First-principles data

When the homogeneous gas-phase protolytic reaction between Sn(CH3O)Cl and CH3OH producing Sn(CH3O)2 and HCl is calculated with r2SCAN-D4//ωB97X-D3(BJ), the ΔH_rxn at 298 K is 65.4 kJ/mol.
When a defect pair of aluminum-site calcium and nitrogen-site carbon in wurtzite aluminum nitride in P63mc, no. 186 (most stable geometry for each charge state) is calculated with DD-r2SCAN (remark: its two charges lie on unlike sites or axes; not checked against measurements), the (0/-) level relative to the valence band maximum is 1.82 eV, the rate of change with pressure of ET − EV for the (0/-1) level is 7 meV/GPa and the pressure coefficient of the depth of the (0/-1) charge transition level below the conduction band edge is 37 meV/GPa.
When one triplet O2 molecule in amorphous Ta3N5 (at one cell's lowest site, centred 2.54 Å from the nearest atom of the undisturbed glass, closest contact O to Ta 2.36 Å) is calculated with PBE0-D3(BJ) on r2SCAN+rVV10 geometries (remark: not checked against measurements; a learned potential made the glass; bonds of the glass change; the search can miss sites where the gas takes an electron or reacts; for the intact gas, which may also react with the glass; the gas is partly an ion, which semilocal DFT favours; some of the gas's spin passes to the glass), the dissolution energy (referenced to the free gas, negative if favorable) is 1.01 eV.
We ran hybrid DFT (HSE06) on a substitutional tungsten atom in carbon in Fd-3m, no. 227 (spin magnetic moments of 1 and 0 μB in charge states -1 and -2, respectively, metastable in charge state -1) (remark: such values missed their lab check) and found that its FWHM at 0 K of the luminescence from electron capture by a centre of charge -1 is 0.28 eV and its emission bandwidth at 0 K for hole capture by a center of charge -2 is 0.22 eV.
When an isolated Co adatom on Cu(110) under 3% biaxial compressive strain is calculated with r2SCAN+rVV10, the minimum adatom–Cu distance at the TS of the lowest-barrier hop is 2.35 Å, the Δz from the clean surface's topmost atom, at the saddle point of the hop with the lowest activation energy is 0.94 Å, the Bader partial charge at the lowest-barrier hop's transition state is 0.15 e and the abs(ms) of the adatom from Hirshfeld partitioning, saddle point of the lowest-barrier hop is 2.09 μB.
We ran PBE0-D3(BJ)/SMD//B3LYP-D4 on the aqueous cleavage of the Si-Si bond of Si(OH)3-SiH2F (a cluster model of silicon) by OH⁻ (3 further explicit waters, etchant at 1 mol/L, associative path) (remark: this method missed its lab check) and found that its free energy of the product complex with respect to the isolated reactants at 25 °C is -118.1 kJ/mol.
We ran rev-vdW-DF2 on solid Ta(C5H7N2)5 (C5H7N2 has SMILES Cc1cc(C)[n-]n1) (P21/c molecular crystal with 4 formula units in the primitive unit cell) and found that its ⟨Ta–N⟩ is 2.127 Å, its closest approach of carbon and hydrogen atoms in different molecules is 2.54 Å, its closest approach of nitrogen and hydrogen atoms in different molecules is 2.56 Å and its intermolecular d_min(C···C) is 3.34 Å.
When Cl on O's site next to Mg on Zr's site in monoclinic ZrO2 in P21/c (charge 0, spin 1/2, on the O site with 3 Zr at a mean 2.09 Å, about C1 symmetry, nucleus: Zr with 6 O at 2.05 to 2.25 Å and 1 Cl at 2.67 Å, 5.1 Å from the atom with the most spin) is calculated with DD-PBE0 on HSE06 geometries (remark: this charge is never the stable one), the ⁹¹Zr quadrupole coupling constant CQ is -44.9 MHz and the Voronoi spin population of the atom is 0.009 electrons.